DFT results

Compound	Space group	System	Theory	Remark	Result	measured
FePtPd2	F-43m	-	EAM (force field)	-	elastic modulus C11 152.4 GPa; elastic modulus C12 182.4 GPa; elastic modulus C44 64.82 GPa	-
Ti2TaCu3	P3m1	-	EAM (force field)	-	elastic modulus C11 94.65 GPa; elastic modulus C12 144.1 GPa; elastic modulus C13 54.32 GPa; elastic modulus C33 174.9 GPa; elastic modulus C44 26.57 GPa	-
CsRbO	F-43m	-	SevenNet-l3i5 (machine-learned potential)	-	elastic modulus C11 52.08 GPa; elastic modulus C12 8.38 GPa; elastic modulus C44 -1.60 GPa	-
PbZn3S4	R3m	-	MACE-MPA-0 (machine-learned potential)	-	elastic modulus C11 70.78 GPa; elastic modulus C12 52.65 GPa; elastic modulus C13 26.48 GPa; elastic modulus C33 102.9 GPa; elastic modulus C44 -56.58 GPa	-
InBN2	P3m1	-	PBEsol	doubtful: the cell is unstable against strain in DFT	elastic modulus C11 30.81 GPa; elastic modulus C12 330.4 GPa; elastic modulus C13 110.0 GPa; elastic modulus C33 563.4 GPa; elastic modulus C44 49.00 GPa	-
PbHgSSe	P3m1	-	PET-OMat-S (machine-learned potential)	-	elastic modulus C11 43.32 GPa; elastic modulus C12 28.52 GPa; elastic modulus C13 31.24 GPa; elastic modulus C33 45.48 GPa; elastic modulus C44 -4.15 GPa	-
MnCoAgSn	F-43m	-	SevenNet-l3i5 (machine-learned potential)	-	elastic modulus C11 90.12 GPa; elastic modulus C12 100.4 GPa; elastic modulus C44 35.12 GPa	-
Pb3Sn	R3m	-	SevenNet-l3i5 (machine-learned potential)	-	elastic modulus C11 25.06 GPa; elastic modulus C12 28.04 GPa; elastic modulus C13 30.32 GPa; elastic modulus C33 41.99 GPa; elastic modulus C44 3.69 GPa	-
PbMgSeTe	P3m1	-	PET-OMAD-S (machine-learned potential)	-	elastic modulus C11 42.40 GPa; elastic modulus C12 21.74 GPa; elastic modulus C13 18.41 GPa; elastic modulus C33 46.71 GPa; elastic modulus C44 -16.73 GPa	-
Pd2Ag3	P4/mmm	-	PET-OMat-S (machine-learned potential)	-	elastic modulus C11 107.6 GPa; elastic modulus C12 116.4 GPa; elastic modulus C13 107.2 GPa; elastic modulus C33 121.4 GPa; elastic modulus C44 68.62 GPa	-
CdSnO2	I4mm	on the lattice of CuSnO2	CHGNet 0.3.0 (machine-learned potential)	doubtful: it relaxed to a cell whose proportions differ from the given one's by over 8%	elastic modulus C11 96.16 GPa; elastic modulus C12 69.69 GPa; elastic modulus C13 66.91 GPa; elastic modulus C33 155.7 GPa; elastic modulus C44 -17.42 GPa	-
ordered K0.5Li0.5TaO3	R3	-	MACE-MPA-0 (machine-learned potential)	-	elastic modulus C11 151.5 GPa; elastic modulus C12 9.11 GPa; elastic modulus C13 33.10 GPa; elastic modulus C33 199.5 GPa; elastic modulus C44 -40.94 GPa	-
CdTiSb2	P3m1	-	MACE-MPA-0 (machine-learned potential)	doubtful: it relaxed to a cell whose proportions differ from the given one's by over 8%	elastic modulus C11 44.94 GPa; elastic modulus C12 38.19 GPa; elastic modulus C13 31.08 GPa; elastic modulus C33 113.8 GPa; elastic modulus C44 -0.61 GPa	-
RuCu2Al	F-43m	-	PBE	-	elastic modulus C11 192.3 GPa; elastic modulus C12 154.9 GPa; elastic modulus C44 106.1 GPa; ν (Hill average) 0.354	-
CoPt	Pm-3m	-	RPBE	doubtful: the cell is unstable against strain in DFT	elastic modulus C11 109.1 GPa; elastic modulus C12 226.1 GPa; elastic modulus C44 112.6 GPa	-
Ni	Fm-3m	-	PBE	-	elastic modulus C11 269.3 GPa; elastic modulus C12 153.8 GPa; elastic modulus C44 128.2 GPa; ν (Hill average) 0.292; longitudinal wave velocity of the polycrystalline aggregate 5.990 km/s; transverse acoustic velocity v_T in polycrystalline form 3.248 km/s	C11 = 250 GPa (single crystal, 298 K, demagnetised), C12 = 147.3 GPa (fcc), C44 = 124.2 GPa (fcc), Poisson's ratio = 0.31 (293 K), longitudinal speed of sound = 5630 m/s, or 5.63 km/s (from measured elastic properties), transverse speed of sound = 3.016 km/s (298 K, quasi-isotropic)
PdTi austenite	-	-	MACE-MPA-0 (machine-learned potential)	-	elastic modulus C11 93.58 GPa; elastic modulus C12 137.7 GPa; elastic modulus C44 45.04 GPa	-
NaBrF	I4/mmm	-	SevenNet-l3i5 (machine-learned potential)	doubtful: the cell is unstable against strain in DFT	elastic modulus C11 50.93 GPa; elastic modulus C12 5.14 GPa; elastic modulus C13 12.43 GPa; elastic modulus C33 69.13 GPa; elastic modulus C44 -2.04 GPa	-
SnO2 (stannic oxide)	P4_2/nmc	-	PBEsol	doubtful: the cell is unstable against strain in DFT	elastic modulus C11 274.2 GPa; elastic modulus C12 249.7 GPa; elastic modulus C13 75.97 GPa; elastic modulus C33 211.3 GPa; elastic modulus C44 -16.16 GPa	-
Pb2CGe	R3m	-	PET-OMat-S (machine-learned potential)	-	elastic modulus C11 148.5 GPa; elastic modulus C12 54.33 GPa; elastic modulus C13 -3.94 GPa; elastic modulus C33 51.59 GPa; elastic modulus C44 -11.05 GPa	-
Li2O (lithia)	Pn-3m	-	SevenNet-0 (machine-learned potential)	doubtful: the cell is unstable against strain in DFT	elastic modulus C11 53.24 GPa; elastic modulus C12 57.22 GPa; elastic modulus C44 23.14 GPa	-
PbSnAs2	P-6m2	-	PET-MAD-S 1.6 (machine-learned potential)	-	elastic modulus C11 52.66 GPa; elastic modulus C12 71.02 GPa; elastic modulus C13 17.96 GPa; elastic modulus C33 101.9 GPa; elastic modulus C44 18.62 GPa	-
MgSn3O4	P4mm	-	PBE+D3(BJ)	doubtful: the cell is unstable against strain in DFT	elastic modulus C11 104.3 GPa; elastic modulus C12 76.84 GPa; elastic modulus C13 14.21 GPa; elastic modulus C33 24.48 GPa; elastic modulus C44 -5.70 GPa	-
PbTiN2	P3m1	-	PBE+D3(BJ)	doubtful: the cell is unstable against strain in DFT	elastic modulus C11 181.5 GPa; elastic modulus C12 87.69 GPa; elastic modulus C13 10.63 GPa; elastic modulus C33 49.04 GPa; elastic modulus C44 -13.87 GPa	-
LaBi2AlO6	R3	-	PET-OMat-S (machine-learned potential)	-	elastic modulus C11 136.2 GPa; elastic modulus C12 133.9 GPa; elastic modulus C13 48.85 GPa; elastic modulus C33 111.6 GPa; elastic modulus C44 13.17 GPa	-
L12 Nb3Si	-	-	PBEsol	doubtful: the cell is unstable against strain in DFT	elastic modulus C11 123.2 GPa; elastic modulus C12 223.8 GPa; elastic modulus C44 82.90 GPa	-
CoNiCuIn	F-43m	-	MACE-MPA-0 (machine-learned potential)	-	elastic modulus C11 133.2 GPa; elastic modulus C12 146.9 GPa; elastic modulus C44 62.69 GPa	-